monoclinic HfO2 (P21/c), Ce on Hf's site
functional: HSE
nearest-neighbor Ce-O distance (charge state 0): 2.13 angstrom
Ce displacement from the ideal lattice site, charge state 0: 0.06 angstrom
nearest-neighbor Ce-O distance (charge state -1): 2.21 angstrom
Ce displacement from the ideal lattice site, charge state -1: 0.09 angstrom